Calculated properties

r2SCAN+rVV10 gives trimethylindium adsorbed on a full inhibitor layer of butanethiol (bound by BuSH + OH* → C4H9S* + H2O; 3.3 per nm²) on amorphous HfO2 with 6.7 OH per nm² (1.19 nm² cell) (remark: not checked against measurements; one patch of a glass that a learned potential made) a molecular adsorption energy (negative if bound) of -0.96 eV.
r2SCAN+rVV10 predicts that the reaction F* + Hf(NMe2)4 → NMe2* + HfF(NMe2)3 (Hf(NMe2)4 = tetrakis(dimethylamido)hafnium) on F-terminated TiN(111) (a full F monolayer on the sites of the next N layer) (0.93 nm² supercell) (remark: not checked against measurements; the product isn't quite the equation's) has a reaction energy (from the separated reactants to the separated products) of 0.45 eV.
transition-state theory on r2SCAN+rVV10 predicts that H2 adsorbed on a full inhibitor layer of N,N-dimethylaniline (bound by PhNMe2 → C8H10N* + ½ H2; 2.0 per nm²) on clean (110) surface of tungsten (lateral cell area 1.48 nm², under 10 Pa of gas) (remark: this method missed its lab check on layers' densities and losses) has a log10 of the equilibrium fractional coverage by the intact molecule, ignoring reactions (250 °C) of -7.7.